LiCu2O2 [Pnma]
functional: r2SCAN+U
total magnetic moment per atom: 0.00 μB per atom

BaCa2LaRu [P4/mmm]
functional: DFT (r2SCAN)
total magnetic moment per atom: 0.22 μB per atom

KYbAsS4 [P21/m]
functional: r2SCAN+rVV10
total magnetic moment per atom: 0.00 μB per atom

CuMnZrS4 [Imma]
functional: DFT (r2SCAN)
total magnetic moment per atom: 0.57 μB per atom

RbMgPuCl6 [P-31c]
functional: r2SCAN+rVV10
total magnetic moment per atom: 0.56 μB per atom

Zr2VTe6 [C2/m]
functional: r2SCAN+rVV10
total magnetic moment per atom: 0.00 μB per atom

Nb2Co2Pt [P4/mbm]
functional: DFT (r2SCAN)
total magnetic moment per atom: 0.00 μB per atom

SrPtOsO6 [P312]
functional: DFT (r2SCAN)
total magnetic moment per atom: 0.22 μB per atom

Sc3Co4P4 [Immm]
functional: DFT (r2SCAN)
total magnetic moment per atom: 0.00 μB per atom

RbMnSbI6 [P312]
functional: r2SCAN+U+rVV10
total magnetic moment per atom: 0.00 μB per atom

Pu2Au3Al4Si2 [Cmmm]
functional: DFT (r2SCAN)
total magnetic moment per atom: 0.00 μB per atom

FePt5Ga2 [Cmmm]
functional: DFT (r2SCAN)
total magnetic moment per atom: 0.00 μB per atom

CeZn3 [Cmcm]
functional: DFT (r2SCAN)
total magnetic moment per atom: 0.00 μB per atom

TiBe2 [Fd-3m]
functional: DFT (r2SCAN)
total magnetic moment per atom: 0.42 μB per atom

LaCoGa2 [Cmmm]
functional: DFT (r2SCAN)
total magnetic moment per atom: 0.00 μB per atom

BaFeZnGa2 [P4/mmm]
functional: DFT (r2SCAN)
total magnetic moment per atom: 0.00 μB per atom

Ce3O4Te [P4/mmm]
functional: r2SCAN+U
total magnetic moment per atom: 0.25 μB per atom

ScV5Si5 [C2/m]
functional: DFT (r2SCAN)
total magnetic moment per atom: 0.00 μB per atom

LiPa3U3S8 [R-3m]
functional: DFT (r2SCAN)
total magnetic moment per atom: 0.18 μB per atom

Mn2AuN [P63/mmc]
functional: DFT (r2SCAN)
total magnetic moment per atom: 0.00 μB per atom

NiNpF6 [Fm-3m]
functional: r2SCAN+U
total magnetic moment per atom: 0.62 μB per atom

Sr4GaRuO8 [Cmmm]
functional: DFT (r2SCAN)
total magnetic moment per atom: 0.00 μB per atom

Tl2ZnPu3O12 [C2/m]
functional: DFT (r2SCAN)
total magnetic moment per atom: 0.00 μB per atom

Ca2LaMn3O9 [Pnma]
functional: r2SCAN+U
total magnetic moment per atom: 0.67 μB per atom

Co3AlO6 [C2/m]
functional: r2SCAN+U
total magnetic moment per atom: 0.60 μB per atom

HfCrP [P-62m]
functional: DFT (r2SCAN)
total magnetic moment per atom: 0.71 μB per atom

ScCo3Zn9 [C2/m]
functional: DFT (r2SCAN)
total magnetic moment per atom: 0.31 μB per atom

NaPa2UO8 [F222]
functional: DFT (r2SCAN)
total magnetic moment per atom: 0.08 μB per atom

ScTi2Zn6 [P6/mmm]
functional: DFT (r2SCAN)
total magnetic moment per atom: 0.00 μB per atom

Fe2Am2O3Se2 [I4/mmm]
functional: DFT (r2SCAN)
total magnetic moment per atom: 0.44 μB per atom

EuNbO3 [Imma]
functional: DFT (r2SCAN)
total magnetic moment per atom: 1.36 μB per atom

MnSnGe2Br8 [P-1]
functional: r2SCAN+U+rVV10
total magnetic moment per atom: 0.00 μB per atom